Calculated properties

* GaSbO4 (space group F-43m): PBEsol K_0 89 GPa
* CaFe3ZnAl (space group P2/m): PET-OMat-S (machine-learned potential) K_0 79 GPa